First-principles data

When Hf on Si's site near the interface of monoclinic HfO2(001) on amorphous SiO2 (site in the amorphous SiO$_{2}$ film, 1.6 Å off interface 2, CN = 4 (O)) is calculated with TASK (remark: one site in one model; shallow levels aren't counted), the stable charge across the gap of monoclinic HfO2 is 0.00 e.